Simulation summary

RuAl(110) (clean surface), surface Ru atom (bonded to 6 Al and 4 Ru, and to Mg of the adsorbate; level with the adsorbate-free surface's top heavy atom; one of 2 alike) beside reacted MgCp2 (split into C5H5Mg (on Al and Ru) and C5H5 (on Ru)), coverage 1.00 per nm² by r2SCAN ΔSCF on r2SCAN+rVV10 geometries (remark: its lab check passed, but had no case like this; its calibration, in a metal, may not carry over; other products may be lower) => ruthenium 3d5/2 electron binding energy below the Fermi level after calibration against a single experimental peak 278.53 eV
5-atom Au cluster on the bare TiC(100) surface, unreacted with the surface by RPBE (remark: the same calculation in r2SCAN+rVV10 missed its lab check) => energy of the heaped or upright form less the flat-lying form -1.03 eV
free pair of neutral cobalt and platinum atoms, lowest electronic state found, the interaction energy over the bare nuclei's repulsion by scalar-relativistic r2SCAN (remark: not checked against measurements; r2SCAN's free Co atom has a configuration that isn't the lowest in CCSD(T); lacks spin-orbit coupling, which matters here) => screening function Φ(R = 1 Å) 0.00486, screening function Φ(R = 1.1 Å) 0.00324, screening function Φ(R = 1.2 Å) 0.00214, screening function Φ(R = 1.3 Å) 0.00138, screening function Φ(R = 1.4 Å) 0.000859, screening function Φ(R = 1.5 Å) 0.000498
N2H4 adsorbed on Mo(110) precovered with 7.1 NH per nm², 1.12 nm² cell by rev-vdW-DF2 (remark: this method missed its lab check on clean surfaces; the layer has a lower arrangement that the search missed; the search may have missed a lower arrangement of the layer) => E_ads (negative if bound) -1.05 eV, change in adsorption energy relative to the clean surface (positive = weaker binding) 0.68 eV
Si(001)-(2×1):H with one Ga atom immediately below the reaction site, which is itself not part of the H coverage, reaction Ge2H6(g) → GeH3* + GeH3* (dissociative adsorption) at the two atoms of one dimer (bare Si and bare Si), 2.36 nm² cell by RPBE//r2SCAN+rVV10 (remark: not checked against measurements) => E_ads of the unreacted molecule (negative = bound) 0.15 eV, E_rxn at the most stable site found (product vs. separated reactants) -1.27 eV
Hf(NMe2)4 adsorbed on amorphous Si3N4 with 4.3 NH2 and 4.3 NH per nm², coverage 0.86 per nm², intact by RPA+rSE@PBEsol//r2SCAN+rVV10 (remark: not checked against measurements; one small patch, and a learned potential made the glass; the surface is metastable, as it has a lower form; a bond of the surface opens) => adsorption energy E_ads (negative = exothermic) -1.73 eV
substitutional N at the O site in a-InGaZnO with In:Ga:Zn = 2:2:1, at an O site originally bonded to Ga at 1.82 Å, Ga at 1.86 Å, Zn at 1.95 Å by DD-PBE0 (remark: a learned potential made the glass; not checked against measurements, and a related check on crystals missed; a single hole may be bound too weakly; one site in one model) => (+1/0) level's depth below the conduction band minimum 1.39 eV, (0/-1) level's depth below the conduction band minimum 0.48 eV, (+1/0) level relative to the valence band maximum 2.05 eV, (0/-1) level relative to the valence band maximum 2.96 eV
reactant complex of the gas-phase oxidative addition CoCp(CO) + CH3CH2I → Co(C2H5)CpI(CO), triplet by r2SCAN-D4//ωB97X-D3(BJ) (remark: not checked against measurements) => enthalpy relative to the separated reactants at 298 K -34.7 kJ mol⁻¹
A15 Nb3Al (Pm-3n) by GGA-PBEsol (remark: not checked against measurements; the lattice has imaginary phonons at 295 K in one or more functionals) => spin-summed Fermi surface area 40.1 Å⁻², mean Fermi velocity v_F 3.02 ×10⁵ m/s, Fermi-level DOS per atom 1.64 states/(eV atom)
D022 Al3Hf(112) with one adsorbed O atom per cell, 116 Å² surface cell by PBEsol + SOC + Boltzmann transport (remark: the same calculation in r2SCAN missed its lab check on pure metals) => surface diffuseness 1 − p (0 = fully specular) 0.820, thickness-normalized surface resistivity contribution, Δρ·t per surface, thick film, current-direction average 21.93 μΩ cm nm, Δρ·d per surface, thick-film limit, I ∥ [11-1] 25.25 μΩ cm nm, Δρ·d per surface, thick-film limit, I ∥ [1-10] 18.61 μΩ cm nm, diffuse scattering cross-section per defect, σ_diff 11.8 Å², defect-induced increase in the resistivity-thickness product, scaled to a defect density of 1 nm⁻² 3.16 μΩ cm nm
free pair of neutral sodium and cadmium atoms, lowest electronic state found, relative to the separate atoms by scalar-relativistic PBE0 (remark: not checked against measurements) => pair potential V(r) at r = 0.5 Å 1033.1 eV, pair potential V(r) at r = 0.6 Å 585.9 eV, pair potential V(r) at r = 0.7 Å 353.3 eV, pair potential V(r) at r = 0.8 Å 224.3 eV, pair potential V(r) at r = 0.9 Å 146.9 eV, pair potential V(r) at r = 1 Å 95.99 eV
Ti2PbC MAX phase by r2SCAN + SOC + Boltzmann transport (remark: the same calculation in r2SCAN missed its lab check) => a-axis electron mean free path at 295 K, ρλ/ρ_ph 6.17 nm, electron mean free path λ along c at 295 K, from the ρλ product and the phonon-limited resistivity 5.17 nm, λ_e along a (current-weighted, T = 295 K) 6.75 nm, λ_e along c (current-weighted, T = 295 K) 5.80 nm
surface step CHCHCCH* + O* → CHCCHC* + OH* on the (10-11) face of ruthenium by harmonic transition-state theory on RPBE//rev-vdW-DF2 => common logarithm of the rate constant of the forward reaction in s⁻¹ per site, at 200 °C and unit coverages -0.7, common logarithm of the rate constant of the forward reaction in s⁻¹ per site, at 300 °C and unit coverages 1.8, common logarithm of the rate constant of the forward reaction in s⁻¹ per site, at 400 °C and unit coverages 3.5, common logarithm of the rate constant of the back reaction in s⁻¹ per site, at 300 °C and unit coverages 3.9
Al0.67Sc0.33N:Ga (8.33 cat%), layered hexagonal structure with the layers fixed flat, clamped to the wurtzite phase's (0001) plane at 0% biaxial strain, one quasi-random Al28Sc16Ga4N48 cell by HSE06 on r2SCAN+rVV10 geometries (remark: not checked against measurements) => valence band maximum relative to that of the wurtzite film, aligned at the anions 1.40 eV, conduction-band edge referenced to that of the wurtzite film, with anion-site alignment -0.54 eV
Mg-doped polar orthorhombic Hf0.5Zr0.5O2 (Pca2₁) with Mg on 3.12% of cation sites and charge-compensating vacancies on 1.56% of O sites, (111) film at 0% biaxial strain, one quasi-random Zr16Hf15MgO63 cell, lowest unconstrained path found for polarization reversal in 32 formula units by GGA-PBEsol (remark: not checked against measurements; its saddle is one of uniform reversal) => transition-state energy for polarization switching, relative to the initial polar state 43.1 meV per formula unit
amorphous 1:3:6 indium-gallium-zinc oxide, Ga atom (with a share of the trapped electrons; neighbours O at 1.85, 1.90 and 1.91 Å; nearest metal Ga at 2.37 Å; 4.1 Å from the defect) at an O vacancy holding one H (charge -1; as H on metal; the missing O was bonded to 1 Ga and 3 Zn; nearest metals Ga at 1.8 Å, Zn at 1.9 Å, Zn at 2.2 Å, Zn at 2.6 Å and Zn at 3.3 Å) by LAK on r2SCAN geometries (remark: such values missed their lab check; a learned potential made the glass; metals trap two of the electrons, and in HSE06 such forms are almost never as stable as charge +1) => ⁷¹Ga quadrupole coupling constant (C_Q) -24.3 MHz, quadrupolar asymmetry 0.48
Ga2O3 in the amorphous phase, Ga atom (neighbours O at 1.84, 1.85, 1.89 and 1.91 Å; nearest metal Ga at 3.11 Å; 3.72 Å from the defect) at an O vacancy holding one H (charge 0; as H on metal; the missing O was bonded to 3 Ga; nearest metals Ga at 1.8 Å, Ga at 2.2 Å, Ga at 2.2 Å, Ga at 3.0 Å and Ga at 3.2 Å) by HSE06 on r2SCAN geometries (remark: not checked against measurements; a learned potential made the glass; this method's Ga and In couplings were 30 to 70% too small in two measured radicals; the isotropic part lacks core polarization; this form is never the stable one in HSE06) => isotropic hyperfine coupling a_iso of gallium-69 44.3 MHz, principal hyperfine parameter A_ii(⁶⁹Ga), smallest by absolute value 43.2 MHz, ⁶⁹Ga hyperfine coupling A_yy (intermediate-magnitude principal value) 43.7 MHz, gallium-69 principal hyperfine parameter A of largest magnitude 46.1 MHz
amorphous 4:2:3 indium-gallium-zinc oxide, Zn atom (bonded to 4 O; 3.44 Å from the defect) at interstitial H (charge +1; as a hydroxyl; nearest metals Zn at 2.5 Å, In at 2.6 Å, In at 2.9 Å, In at 3.1 Å and Ga at 3.2 Å) by LAK on r2SCAN geometries (remark: such values missed their lab check; a learned potential made the glass) => QCC C_Q for Zn-67 -15.0 MHz
amorphous InGaZnO4, O atom (bonded to 1 In and 2 Ga; 2.91 Å from the defect) at an O vacancy holding two H (charge 0; as one H on metal and a hydroxyl; the missing O was bonded to 3 In; nearest metals In at 2.0 Å, In at 2.1 Å, In at 2.3 Å, Zn at 3.0 Å and Zn at 3.2 Å) by r2SCAN meta-GGA (remark: such values missed their lab check; a learned potential made the glass; it may ionize in a larger cell; includes a lasting rearrangement of the glass) => C_Q (e²qQ/h) of ¹⁷O 5.79 MHz, quadrupolar asymmetry 0.04
free pair of neutral yttrium and ruthenium atoms, lowest electronic state found, head-on collision, by centre-of-mass energy by scalar-relativistic PBE0 (remark: not checked against measurements) => minimum approach distance at an energy of 1 eV 1.657 Å, minimum approach distance at an energy of 3 eV 1.607 Å, minimum approach distance at an energy of 10 eV 1.495 Å, minimum approach distance at an energy of 30 eV 1.335 Å, minimum approach distance at an energy of 100 eV 1.115 Å, minimum approach distance at an energy of 300 eV 0.903 Å
the reaction COH* → OH* + C* on Si-terminated MnP-type RhSi(011) (axes b < a < c) by optB88-vdW//rev-vdW-DF2 (remark: the same calculation in rev-vdW-DF2 missed its lab check) => activation energy from the adsorbed reactant 0.93 eV
the aqueous equilibrium [Cu(H2O)6]²⁺ + C6H5O7³⁻ ⇌ [Cu(C6H5O7)(H2O)3]⁻ + 3 H2O, ligand, in any protonation state: citrate by ωB97M-V/C-PCM//B3LYP-D4 with no outer waters (remark: the same calculation in ωB97M-V/SMD missed its lab check) => log10 K_assoc at T = 25 °C 31.2
Al(CH3) adsorbed on Al/Sc-terminated Al3Sc(111) precovered with 9.5 C per nm², 1.16 nm² cell by rev-vdW-DF2 (remark: the surface itself rearranges; the layer rearranges into a higher form than its reference, and a lower one may exist; the layer has a lower arrangement that the search missed; may include a further rebuilding of the surface) => shortest adsorbate-surface Al-Al bond length 2.65 Å, Al–C bond length in the adsorbate 1.96 Å, C–H bond length in the adsorbate 1.10 Å
bare amorphous Al2O3, bis(ethylcyclopentadienyl)ruthenium adsorbed, 1.11 nm² cell by r2SCAN+rVV10 (remark: includes a rearrangement of the surface; one patch of a glass that a learned potential made) => molecular ΔE_ads (negative for binding) -1.63 eV